Task: estimate the DD-PBE0 on HSE06 geometries result for the (P_{C} + Mg_{Si}) complex in 4H-CSi (4H polytype, charge +2, spin 3/2, on the quasi-cubic site of C and the quasi-cubic site of Si, about C3v symmetry, nucleus: C with 4 Si at 1.93 to 1.97 Å and 1 Mg at 2.36 Å, 3.15 Å from the atom with the most spin).
Answer: ¹³C Fermi contact term a 9.18 MHz, ¹³C anisotropic hyperfine parameter b (A∥ = a + 2b) -0.75 MHz and atomic spin population (Voronoi partitioning) 0.061 electrons

Task: estimate the r2SCAN on HSE06 geometries result for the (V_{C} + O_{C}) complex in cubic diamond (C) (charge +1, spin 1/2, about Cs symmetry, nucleus: C with 4 C at 1.53 to 1.55 Å, 2.42 Å from the atom with the most spin, mean of 2 alike, the higher in isotropic coupling's size of 2 such) (remark: may be spin-contaminated; in a test radical the isotropic part was over 25% off the all-electron value).
Answer: ¹³C Fermi contact term a 34.0 MHz and ¹³C anisotropic hyperfine parameter b (A∥ = a + 2b) 4.98 MHz